formula, space group, functional, result
Cl8H2TlW, P-1, r2SCAN+U+rVV10, net spin moment 0.1 μ_B/atom
Br6CeNaSr, P-31c, r2SCAN+U, net spin moment 0.1 μ_B/atom
AgBr6LiPd, P-31c, r2SCAN+rVV10 shifted to the HSE06 gap, theoretical absorption onset relative to the band gap 0.14 eV; threshold energy for direct absorption of 10 per micrometer 1.43 eV; optical absorption coefficient for vertical transitions at a wavelength of 589 nm 41 per μm; maximum theoretical PV efficiency for a 0.5-micrometer-thick absorber (direct absorption only) 29.0 %
CsAgCu2S2, C2/m, r2SCAN+rVV10 shifted to the HSE06 gap, long-wavelength limit of the optical refractive index n∞ 2.19; electronic dielectric constant 4.79; n(589 nm) 2.35; long-wavelength birefringence 0.219; birefringence value (Δn) at λ = 589 nm 0.361; V-number 8.0
olivine-type sodium tetrachlorozincate, -, r2SCAN with spin–orbit coupling, r²SCAN bandgap including SOC 5.32 eV
PrLuO3, Pnma, r²SCAN, mean Pr Bader volume 17.5 Å³; mean Lu Bader volume 11.5 Å³; mean O Bader volume 14.4 Å³
Y8AsTe3S3, R-3m, r2SCAN+rVV10, N(EF) with SOC 0.34 per eV per atom
Na2MgPaS4, P2/m, HSE06, theoretical VBM–CBM gap 1.5 eV
Hf3Ir2Si3, Cmcm, r²SCAN, density of states at the Fermi level 0.51 per eV per atom
La3Pd8Zn, R3m, r²SCAN, reflectance dip wavelength 610 nm; R_min at the reflectivity dip 49 %
NiP3V2, C2/m, r²SCAN, net spin moment 0.0 μ_B/atom
Al4Fe7Zn, P-3m1, r²SCAN, Fe–Fe nearest-neighbor distance 2.42 angstrom; closest Fe–Al contact distance 2.48 angstrom; closest Fe–Zn contact distance 2.51 angstrom
ZrNi12, I4/mmm, r²SCAN, EFG Vzz (Zr) -0.50 ×10²¹ V/m²; EFG asymmetry parameter η at the Zr site 0.00; magnitude of CQ(Zr) 2.12 MHz; highest ν_NQR(Zr) 0.635 MHz
Gd(SO4)Cl, P21/c, r²SCAN, compression modulus 67 GPa
BiO3Sb, Pnnm, r2SCAN shifted to the HSE06 gap with spin–orbit coupling, threshold energy for direct absorption of 1 per micrometer 3.50 eV; theoretical absorption onset relative to the band gap 0.02 eV; threshold energy for direct absorption of 10 per micrometer 3.70 eV; optical absorption coefficient for vertical transitions at a wavelength of 589 nm 0.00 per μm; maximum theoretical PV efficiency for a 0.5-micrometer-thick absorber (direct absorption only) 1.2 %
Ag16NSr6, Im-3m, r²SCAN, density of states at the Fermi level 0.30 per eV per atom
TlAcTa2O7, P4/mmm, r²SCAN, 5f-projected electron count per Ac site in the occupied bands 0.4; normalized first moment of the occupied Ac 5f projected density of states about the VBM -2.24 eV; 5d-projected electron count per Ta site in the occupied bands 2.3; normalized first moment of the occupied Ta 5d projected density of states about the VBM -3.64 eV; 2p-projected electron count per O site in the occupied bands 4.8; normalized first moment of the occupied O 2p projected density of states about the VBM -2.26 eV
Au5Ca6In, Cmmm, r²SCAN, worst-axis ρ0λ 16.1 ×10⁻¹⁶ Ω m²
Mo3S2Se4Te2W, P3m1, r2SCAN+rVV10, 5p-projected electron count per Te site in the occupied bands 4.1; barycentre of the filled part of the Te 5p band referenced to the Fermi energy -3.46 eV; 4p-projected electron count per Se site in the occupied bands 4.2; barycentre of the filled part of the Se 4p band referenced to the Fermi energy -3.81 eV; 3p-projected electron count per S site in the occupied bands 4.3; barycentre of the filled part of the S 3p band referenced to the Fermi energy -4.36 eV
CoPt3O6, Cmmm, r2SCAN+U, average QTAIM charge of Co 1.43 e; average QTAIM charge of Pt 1.39 e; average QTAIM charge of O -0.93 e
barium stannate trihydrate (BaSn(OH)6), P2_1/c, r²SCAN, 2p-projected electron count per O site in the occupied bands 5.1; normalized first moment of the occupied O 2p projected density of states about the VBM -2.03 eV; 1s-projected electron count per H site in the occupied bands 0.3; normalized first moment of the occupied H 1s projected density of states about the VBM -4.86 eV
NbRu5V4, P4/mmm, r²SCAN, formation energy from the elements -0.3 eV per atom
Al2Cu3Pt3, Pmmm, r²SCAN, shear modulus 81.6 GPa; Young's modulus (Y) 215 GPa; Poisson's ratio σ 0.32; crystallographic density Dx 12.8 g/cm3; hydrostatic bulk modulus 198 GPa; universal anisotropy 0.51
Ca3Pd2Pt7, R-3m, r²SCAN, ε′(633 nm) -11; imaginary part of the relative permittivity at 633 nm 24